Crystal; System; Theory; Remark; Result
t-HfO2 (100) slab in vacuum (P42/nmc, 8 cation layers); indexed with a = 3.6 Å, b = 3.6 Å, c = 5.2 Å, 3 × (O → 2 F) per 37 Å² surface cell on each side; one-shot HSE06 on r²SCAN+rVV10 orbitals and geometries; "not checked against measurements; it may have no barrier to the lower form; rough, as the bare film leaves this phase; only metastable"; formation energy of the F-substituted slab from the clean slab and HF with loss of H2O, per O replaced by 2 F (negative if favourable) -1.504 eV
freestanding (001)-oriented nonpolar Pbcn ZrO2 thin film with a thickness of 6 cation layers; Miller indices referred to a 5.0 × 5.6 × 5.2 Å cell, 2 H2O adsorbed per 28 Å² surface cell on each side; r²SCAN on r²SCAN+rVV10 geometries; "the same calculation in r2SCAN+rVV10 missed its lab check; the Pbcn crystal isn't quite a minimum; it may have no barrier to the lower form; rough, as the bare film leaves this phase; only metastable"; energy of adsorption on the initially bare film, per H2O (negative when energetically favoured) -1.570 eV
freestanding Hf0.5Zr0.5O2 membrane with (011) faces and 8 cation layers, derived from the polar oIII polymorph (Pca2_1); 3 F⁻ added at the positive polar surface and 3 F replacing O at the negative one per 75 Å², 1×2 in-plane supercell, polar c axis, Hf planes alternating with Zr planes; r²SCAN on r²SCAN+rVV10 geometries; "not checked against measurements; includes the effect of the field from its faces' net charge; rough, as the bare film leaves this phase"; per-pair energy of placing charges on the bare film's surfaces by reaction with HF and elimination of H2O (negative means energetically favourable) -2.144 eV